Simulation summary

amorphous SiO2 film surface with an areal OH density of 4.1/nm², HfI4 adsorbed on a full inhibitor layer of (dimethylamino)trimethylsilane (bound by SiMe3(NMe2) + H* → SiC3H9* + C2H7N; 2.8 per nm²), less one molecule per cell,, 1.45 nm² cell by rev-vdW-DF2//r²SCAN+rVV10 (remark: not checked against measurements; one patch of a glass that a learned potential made; the slab has a lower form) => molecular E_ads, negative for exothermic adsorption -0.48 eV
bare W(110) surface, tricarbonyl(trimethylenemethane)ruthenium adsorbed on a full inhibitor layer of aniline (bound by aniline → C6H6N* + ½ H2; 2.0 per nm²), less one molecule per cell,, 1.48 nm² cell by rev-vdW-DF2//r²SCAN+rVV10 (remark: not checked against measurements; the adsorbed molecule has taken so much charge that it has all but reacted) => molecular E_ads, negative for exothermic adsorption -5.46 eV